Simulation summary

| compound | symmetry | case | theory | result |
|---|---|---|---|---|
| AlBa₂O₆Ta | Fm3̄m, no. 225 | Ir_{Ta}, on 1 of 4 sublattice sites | r2SCAN | cell parameter a 7.957 Å; avg. dopant–NN distance (6 neighbors) 1.999 Å; relative change in volume per atom -0.618 % |
| hexagonal Ga2S3 | P61 | Na substituting for Ga (site 2 of 2), 1 in 12 | HSE06 | cell parameter a 6.563 Å; unit-cell edge length c 18.23 Å; avg. dopant–NN distance (4 neighbors) 2.739 Å; relative change in volume per atom 2.361 % |
| Co3Sn2 | C2/m | Cd substituting for Sn (6-fold site), 1 in 12 | r2SCAN | cell parameter a 9.145 Å; lattice parameter b 5.282 Å; unit-cell edge length c 7.181 Å; avg. dopant–NN distance (6 neighbors) 2.717 Å; relative change in volume per atom -0.465 % |
| Ca2GeS4 | P21 | Se substituting for S (site 3 of 4), 1 in 16 | HSE06 | cell parameter a 6.569 Å; lattice parameter b 6.776 Å; unit-cell edge length c 7.717 Å; average distance from the dopant atom to the nearest neighboring atom 2.321 Å; relative change in volume per atom 0.801 % |
| As₃SbTe₄Y₈ | R3̄m, no. 166 | - | r2SCAN | cell parameter a 8.500 Å; unit-cell edge length c 21.26 Å |
| AsCdSbSn | Cc, no. 9 | - | r2SCAN | cell parameter a 8.994 Å; lattice parameter b 8.996 Å; unit-cell edge length c 7.641 Å; theoretical density 5.631 g cm⁻³; nearest-neighbor distance averaged over all atoms 2.691 Å; lattice parameter β (conventional cell) 125.3 degrees |
| CNTa₂ | P6̄m2, no. 187 | - | r2SCAN | cell parameter a 2.994 Å; unit-cell edge length c 5.744 Å |
| rocksalt GaN | - | Fe_{Ga}, on 1 of 27 sublattice sites | PBEsol | cell parameter a 4.215 Å; avg. dopant–NN distance (6 neighbors) 2.045 Å; relative change in volume per atom -0.288 % |
| O₄SnSr₂ | P4₂/ncm, no. 138 | As_{Sn}, on 1 of 4 sublattice sites | r2SCAN | cell parameter a 5.717 Å; unit-cell edge length c 12.54 Å; avg. dopant–NN distance (6 neighbors) 1.972 Å; relative change in volume per atom -1.650 % |
| IrO₆W | Fm3̄m, no. 225 | Nb_{W}, on 1 of 4 sublattice sites | r2SCAN | cell parameter a 7.554 Å; avg. dopant–NN distance (6 neighbors) 1.940 Å; relative change in volume per atom 0.912 % |
| Ca2MgAu4Ga3 | P-4m2 | Li substituting for Au (site 1 of 3), 1 in 16 | r2SCAN | cell parameter a 4.332 Å; unit-cell edge length c 11.00 Å; avg. dopant–NN distance (4 neighbors) 2.641 Å; relative change in volume per atom -0.293 % |
| Ga₄Pt₁₃Y₆ | Im3̄m, no. 229 | Ir_{Pt} (6-fold site), on 1 of 26 sublattice sites | r2SCAN | cell parameter a 9.489 Å; avg. dopant–NN distance (6 neighbors) 2.815 Å; relative change in volume per atom -0.245 % |